DFT results

We ran HISS on a vacancy–lithium defect pair (V<sub>Si</sub>–Li<sub>i</sub>) in diamond cubic silicon (overall spin moment 2 μB when the defect charge is +1, 3 μB when it is 0) (remark: the spin is unsure) and found that its mass-weighted displacement ΔQ between charge states +1 and 0 is 1.91 amu^½ Å and its maximum ionic displacement between the +1 and 0 charge states is 0.44 Å.
When an iridium-for-silicon substitution (Ir<sub>Si</sub>) in β-silicon nitride [P6<sub>3</sub>/m, no. 176] (overall spin moment 0 μB when the defect charge is +1, 1 μB when it is 0) is calculated with DFT-HSE06, the mass-weighted displacement ΔQ between charge states +1 and 0 is 1.78 amu^½ Å and the maximum ionic displacement between the +1 and 0 charge states is 0.13 Å.
When a germanium-for-nitrogen substitution (Ge<sub>N</sub>) in wurtzite gallium nitride (overall spin moment 1 μB when the defect charge is 0, 0 μB when it is -1) is calculated with HISS, the mass-weighted displacement ΔQ between charge states 0 and -1 is 1.55 amu^½ Å and the maximum ionic displacement between the 0 and -1 charge states is 0.08 Å.
We ran DFT-r2SCAN on boron at an interstitial site (B<sub>i</sub>) in baddeleyite-type hafnium oxide (spin magnetic moments of 1 and 0 μB in charge states +2 and +1, respectively, metastable in charge state +2) (remark: one charge is never the lowest (negative U)) and found that its mass-weighted displacement ΔQ between charge states +2 and +1 is 2.82 amu^½ Å and its maximum ionic displacement between the +2 and +1 charge states is 0.18 Å.
We ran DD-r²SCAN on a platinum-for-silicon substitution (Pt<sub>Si</sub>) in alpha-quartz silica [P3<sub>2</sub>21, no. 154] (overall spin moment 1 μB when the defect charge is -3, 0 μB when it is -4) (remark: one charge is never the lowest (negative U); an unsure charge correction) and found that its mass-weighted displacement ΔQ between charge states -3 and -4 is 4.71 amu^½ Å and its maximum ionic displacement between the -3 and -4 charge states is 0.66 Å.
When Br on O's site in alpha-Al2O3 [R-3c] (net spin 2 μB at charge +3 and 1 μB at charge +2) is calculated with DFT-r2SCAN (remark: one charge is never the lowest (negative U); the spin is unsure; one charge would lose its carrier to a band), the mass-weighted displacement ΔQ between charge states +3 and +2 is 1.76 amu^½ Å and the maximum ionic displacement between the +3 and +2 charge states is 0.15 Å.
When tantalum at an interstitial site (Ta<sub>i</sub>) in 4H-silicon carbide [P6<sub>3</sub>mc, no. 186] (overall spin moment 0 μB when the defect charge is +3, 1 μB when it is +2) is calculated with DFT-r2SCAN, the mass-weighted displacement ΔQ between charge states +3 and +2 is 1.85 amu^½ Å and the maximum ionic displacement between the +3 and +2 charge states is 0.12 Å.
When Ge on Zr's site in monoclinic ZrO2 [P21/c] (net spin 1 μB at charge -1 and 0 μB at charge -2) is calculated with DFT-r2SCAN (remark: one charge is never the lowest (negative U)), the mass-weighted displacement ΔQ between charge states -1 and -2 is 1.80 amu^½ Å and the maximum ionic displacement between the -1 and -2 charge states is 0.15 Å.
We ran DFT-r2SCAN on a vacancy–hydrogen defect pair (V<sub>O</sub>–H<sub>i</sub>) in IGZO (InGaZnO<sub>4</sub>) [P2/m, no. 10] (ordered cation arrangement, at the O site with 1 Ga and 3 In nearest neighbours, mean distance 2.15 Å, net magnetization 0 μB in charge state +3 and 1 μB in charge state +2, metastable structure in charge state +2) (remark: one charge is never the lowest (negative U); the pair isn't bound at some charges) and found that its mass-weighted displacement ΔQ between charge states +3 and +2 is 3.34 amu^½ Å and its maximum ionic displacement between the +3 and +2 charge states is 0.18 Å.